At the hybrid DFT (HSE06) level, a Si vacancy close to the SiO$_{2}$/strained Si$_{0.75}$Ge$_{0.25}$(110) interface (in-plane lattice constant of Si) (8.5 Å from interface 2 on the Si$_{0.75}$Ge$_{0.25}$ side, 1×Ge + 3×Si neighbours, ε$_{F}$ at the Si$_{0.75}$Ge$_{0.25}$ VBM, vs. Si) (remark: one site in one model; a nearby site is lower; a lower state of another sort isn't counted; not checked against measurements) shows an E$_{form}$(q = +1) of 3.89 eV, an E$_{form}$(q = 0) of 3.62 eV and an E$_{form}$(q = -2) of 5.01 eV.
At the RPBE//rev-vdW-DF2 level, CH3C adsorbed on Ir(100) (remark: the same calculation in rev-vdW-DF2 missed its lab check) shows a formation energy relative to CH$_{4}$(g) and H$_{2}$(g) of 1.32 eV.
According to HSE06 (relaxed in HSE06), interstitial O in amorphous In-Ga-Zn oxide (In:Ga:Zn = 4:2:3) (at a site where it rests at charge 0 as a peroxide ion, with O bonded to In at 2.14 Å, In at 2.25 Å, In at 2.34 Å, and O bonded to In at 2.15 Å, Fermi level at the conduction band minimum, against ½O2) (remark: a learned potential made the glass; not checked against measurements, and a related check on crystals missed; one site in one model) has an E$_{form}$, charge state 0 of 0.94 eV and an E$_{form}$, charge state -1 of 0.68 eV.
At the DFT (r2SCAN) level, interstitial O near the HfO$_{2}$/Si(001) interface (0.6 Å into the Si from interface 1, the upper (001) face of Si against HfO2, bonded to 2 Si at charge 0, bonded to 1 Hf + 1 Si at charge -2, Fermi level at the VBM of Si, against O2 molecules) (remark: one site in one model; its depth differs with its charge; not checked against measurements) shows an E$_{form}$(q = -2) of -0.67 eV.
At the HISS level, near-interfacial interstitial H in a stack of nitrided SiO$_{2}$ on the polar faces of 4H-SiC (0.2 Å into the amorphous SiO2 from interface 2, the C face, (000-1), of 4H-SiC against nitrided SiO2, bonded to 1 N at charge +1, bonded to 1 C at charge -1, Fermi level at the VBM of 4H-SiC, against H2 molecules) (remark: one site in one model; includes a wider rearrangement of the stack; its rebonding leaves an atom further out short of a bond; not checked against measurements) shows an E$_{form}$(q = 0) of -0.03 eV and an E$_{form}$(q = -1) of 1.89 eV.
According to RPBE//rev-vdW-DF2, CCCHCO adsorbed on the Rh(100) surface (remark: the same calculation in rev-vdW-DF2 missed its lab check) has a formation energy E$_{f}$ with respect to gaseous CH$_{4}$, H$_{2}$O and H$_{2}$ of 6.35 eV.
According to RPBE//rev-vdW-DF2, adsorbed SiH$_{3}$SiH$_{2}$SiH$_{2}$ on the mixed Co/Si-terminated (100) surface of CoSi with an ethylcyclopentadienyl (EtCp) precoverage of 1.9 per nm² (lateral cell area: 1.56 nm²) (remark: the same calculation in rev-vdW-DF2 missed its lab check on clean surfaces) has a formation energy relative to SiH$_{4}$(g) and H$_{2}$(g) of -1.48 eV.
At the DD-PBE0 level, an O vacancy capturing one H in amorphous In-Hf-O (In:Hf = 5:1) (mean across sites, E$_{F}$ at CBM, reservoirs ½O$_{2}$ and ½H$_{2}$) (remark: a learned potential made the glass; not checked against measurements) shows an E$_{form}$, charge state +1 of 3.29 eV.
According to hybrid DFT (HSE06), Ga-vacancy defect near the interface of a pseudomorphically strained Al$_{0.5}$Ga$_{0.5}$N epilayer on GaN(0001) (depth 1.0 Å in GaN, interface 1, Ga-polar (0001) surface of GaN facing Al$_{0.5}$Ga$_{0.5}$N, 4 N first neighbours, Fermi level at GaN VBM, relative to α-Ga) (remark: one site in one model; a broken-symmetry spin state; a hybrid's energy for a metal is a doubtful reference; not checked against measurements) has an E$_{form}$(q = +1) of 7.14 eV.
At the hybrid DFT (HSE06) level, fluorine incorporated in place of oxygen in an amorphous Ga-Zn-O network (Ga-to-Zn ratio of 5 to 1) (at an O site with original Ga–O bond lengths of 1.85, 1.85 and 1.89 Å, E$_{F}$ at the CBM, referenced to ½F$_{2}$ and ½O$_{2}$) (remark: a learned potential made the glass; not checked against measurements; one site in one model; it settled at another place or with other bonds) shows an E$_{form}$, charge state +1 of 0.55 eV.
At the RPBE//rev-vdW-DF2 level, AlH(CH$_{2}$CHCH$_{2}$) on Al-terminated Ni$_{2}$Al$_{3}$(10$\bar{1}$1) (remark: the same calculation in rev-vdW-DF2 missed its lab check) shows a formation energy E$_{f}$ with respect to solid aluminum and gaseous CH$_{4}$ and H$_{2}$ of 2.59 eV.
At the hybrid DFT (HSE06) level, interstitial H near the interface of SiO2 on Si0.5Ge0.5(001) strained to Si (0.4 Å into the amorphous SiO2 from interface 2, bonded to 1 Si at charge +1, bonded to 1 Si at charge -1, Fermi level at the VBM of Si0.5Ge0.5, against H2 molecules) (remark: one site in one model; includes a wider rearrangement of the stack; its depth differs with its charge; not checked against measurements) shows an E$_{form}$(q = +1) of 1.05 eV.
According to HISS, HfO$_{2}$/GaAs(110) with As_Ga near the interface (1.1 Å into the GaAs from interface 2, the lower (110) face of GaAs against HfO2, at a site bonded to 3 As + 1 O, Fermi level at the VBM of GaAs, against grey As and α-Ga) (remark: one site in one model; a hybrid's energy for a metal is a doubtful reference; not checked against measurements) has an E$_{form}$(q = +2) of 1.94 eV, an E$_{form}$(q = +1) of 2.33 eV and an E$_{form}$(q = 0) of 2.31 eV.
At the HISS level, Hf-site W near the a-HfO$_{2}$/a-InGaZn$_{4}$O$_{7}$ interface (0.6 Å into the amorphous HfO2 from interface 1, at a site bonded to 5 O, Fermi level at the VBM of amorphous InGaZn4O7, against bcc W and hcp Hf) (remark: one site in one model; a hybrid's energy for a metal is a doubtful reference; not checked against measurements) shows an E$_{form}$(q = +2) of -1.77 eV and an E$_{form}$(q = +1) of 1.48 eV.
At the optB88-vdW//rev-vdW-DF2 level, CH$_{2}$ adsorbed on Ru(0001) precovered with 0.6 cymene per nm² (1.59 nm² cell, cymene: p-cymene) (remark: the same calculation in rev-vdW-DF2 missed its lab check on clean surfaces) shows a formation energy relative to CH$_{4}$(g) and H$_{2}$(g) of 0.55 eV.
At the r2SCAN+rVV10//rev-vdW-DF2 level, SiH3 adsorbed on Si-terminated IrSi(011) (axes b < a < c) precovered with 7.6 Si per nm² (1.57 nm² cell) (remark: the same calculation in rev-vdW-DF2 missed its lab check on clean surfaces) shows a formation energy relative to SiH$_{4}$(g) and H$_{2}$(g) of -0.83 eV.
At the hybrid DFT (HSE06) level, V_O defect in the interface region of a-La$_{2}$O$_{3}$ on a-HfO$_{2}$ (4-coordinated site (all Hf) in a-HfO$_{2}$, 3.2 Å away from interface 1, E$_{F}$ at the top of the a-La$_{2}$O$_{3}$ valence band, μ set by molecular O$_{2}$) (remark: one site in one model; not checked against measurements) shows an E$_{form}$(q = +1) of 2.69 eV and an E$_{form}$(q = 0) of 6.04 eV.
According to optB88-vdW//rev-vdW-DF2, Si(CH$_{3}$)$_{2}$ adsorbed on the Pt(111) surface (remark: the same calculation in rev-vdW-DF2 missed its lab check) has a formation energy E$_{f}$ with respect to gaseous CH$_{4}$, SiH$_{4}$ and H$_{2}$ of -1.67 eV.
According to hybrid DFT (HSE06), an N vacancy near the Si$_{3}$N$_{4}$/GaN interface, polar faces of GaN (2.2 Å into amorphous Si$_{3}$N$_{4}$ from interface 2 (N face, (000$\bar{1}$), of GaN), site bonded to 3 Si, E$_{F}$ at the GaN VBM, relative to N$_{2}$ molecules) (remark: one site in one model; its rebonding leaves an atom further out short of a bond; not converged with the cell's size; not checked against measurements) has an E$_{form}$(q = +2) of -2.34 eV.
According to r2SCAN+rVV10//rev-vdW-DF2, Zr(CH3CH(CH2)CH3)Cp2Cl adsorbed on Al-terminated D023-ZrAl3(110) (remark: the same calculation in rev-vdW-DF2 missed its lab check) has a reaction energy to form it from solid zirconium and gaseous CH$_{4}$, HCl and H$_{2}$ of 11.01 eV.
According to RPBE//rev-vdW-DF2, Al(N(CH3)2) adsorbed on Al/Cu-terminated η2-CuAl(001) (axes b < c < a) (remark: the same calculation in rev-vdW-DF2 missed its lab check) has a reaction energy to form it from solid aluminum and gaseous CH$_{4}$, NH$_{3}$ and H$_{2}$ of 1.83 eV.
According to hybrid DFT (HSE06), O interstitial near the amorphous Al$_{2}$O$_{3}$/amorphous SiO$_{2}$ interface (0.3 Å into the amorphous SiO2 from interface 2, bonded to 1 Al + 1 O + 1 Si at charge 0, bonded to 3 Al at charge -2, Fermi level at the VBM of amorphous Al2O3, against O2 molecules) (remark: one site in one model; its depth differs with its charge; not checked against measurements) has an E$_{form}$(q = -1) of 3.53 eV and an E$_{form}$(q = -2) of 5.14 eV.
At the rev-vdW-DF2 level, SiI* on Si-terminated TaSi$_{2}$(10$\bar{1}$2) precovered with 7.9 Si*/nm² (lateral cell area: 1.53 nm²) (remark: this method missed its lab check on clean surfaces; the surface itself rearranges) shows a formation energy E$_{f}$ with respect to gaseous SiH$_{4}$, HI and H$_{2}$ of -1.28 eV and a change in adsorption energy relative to the clean surface (positive = weaker binding) of 0.41 eV.
According to hybrid DFT (HSE06), an As-vacancy defect near the interface of pseudomorphically strained In$_{0.5}$Ga$_{0.5}$P on GaAs(001) (7.7 Å into the GaAs from interface 1, at a site bonded to 4 Ga, Fermi level at the VBM of GaAs, against grey As) (remark: one site in one model; not checked against measurements) has an E$_{form}$(q = +3) of 3.15 eV, an E$_{form}$(q = +2) of 3.24 eV, an E$_{form}$(q = +1) of 3.01 eV, an E$_{form}$(q = 0) of 3.76 eV and an E$_{form}$(q = -1) of 4.38 eV.
According to optB86b-vdW on r2SCAN geometries, a neutral Al monovacancy (VAl) in cubic Al$_{2}$Pt in Fm$\bar{3}$m, no. 225 (chemical-potential range limited by precipitation of the pure elements or by vacancies forming spontaneously, without other compounds as competing phases) (remark: not checked against measurements) has an E$_{f}$ (Pt-rich) of 1.01 eV and an E$_{f}$ (Al-rich) of 2.34 eV.
According to RPBE//rev-vdW-DF2, CH adsorbed on Si-terminated tetragonal WSi2(112) precovered with 12.1 O per nm² (1.24 nm² cell) (remark: the same calculation in rev-vdW-DF2 missed its lab check on clean surfaces; the surface itself rearranges; the layer rearranges into a higher form than its reference, and a lower one may exist; may include a further rebuilding of the surface) has a formation energy relative to CH$_{4}$(g) and H$_{2}$(g) of 2.05 eV and a change in adsorption energy relative to the clean surface (positive = weaker binding) of 0.91 eV.
According to rev-vdW-DF2, atomic H adsorbed on Al-terminated θ-CuAl2(001) precovered with 16.4 H per nm² (lateral cell area: 1.46 nm²) (remark: this method missed its lab check on clean surfaces; the surface itself rearranges; the search may have missed a lower arrangement of the layer; may include a further rebuilding of the surface) has a ΔE$_{form}$, H$_{2}$(g) reference of 0.03 eV and a change in adsorption energy relative to the clean surface (positive = weaker binding) of 0.12 eV.
At the r2SCAN+rVV10//rev-vdW-DF2 level, SiH2Cl adsorbed on Si-terminated C54-TiSi2(111) precovered with 5.9 I per nm² (1.36 nm² cell) (remark: the same calculation in rev-vdW-DF2 missed its lab check on clean surfaces; the layer has a lower arrangement that the search missed) shows a formation energy E$_{f}$ with respect to gaseous SiH$_{4}$, HCl and H$_{2}$ of -0.80 eV and a change in adsorption energy relative to the clean surface (positive = weaker binding) of 0.54 eV.
According to r2SCAN+rVV10//rev-vdW-DF2, Zr(CH3O)(MeCp)(CH3) adsorbed on Si-terminated ZrSi2(021) (axes c < a < b) (remark: the same calculation in rev-vdW-DF2 missed its lab check) has a reaction energy to form it from solid zirconium and gaseous CH$_{4}$, H$_{2}$O and H$_{2}$ of 4.28 eV.
At the optB88-vdW//rev-vdW-DF2 level, SiH$_{3}$(ads) on HfSi(210) (Si-term., b < c < a) (remark: the same calculation in rev-vdW-DF2 missed its lab check) shows a formation energy relative to SiH$_{4}$(g) and H$_{2}$(g) of -0.89 eV.
At the HISS level, interstitial H near the interface of Hf0.5Zr0.5O2/SiO2 on Si(001) (1.3 Å into the amorphous SiO2 from interface 1, the upper (001) face of Si against SiO2, bonded to 1 Si at charge +1, bonded to 1 Si at charge -1, Fermi level at the VBM of Si, against H2 molecules) (remark: one site in one model; not converged with the cell's size; its depth differs with its charge; not checked against measurements) shows an E$_{form}$(q = -1) of 2.10 eV.
At the hybrid DFT (HSE06) level, oxygen vacancy near the SiO$_{2}$/GaN(1$\bar{1}$00) interface (0.7 Å into the amorphous SiO2 from interface 1, at a site bonded to 1 Ga + 1 Si, Fermi level at the VBM of GaN, against O2 molecules) (remark: one site in one model; not checked against measurements) shows an E$_{form}$(q = +2) of 2.42 eV, an E$_{form}$(q = +1) of 2.74 eV and an E$_{form}$(q = 0) of 3.94 eV.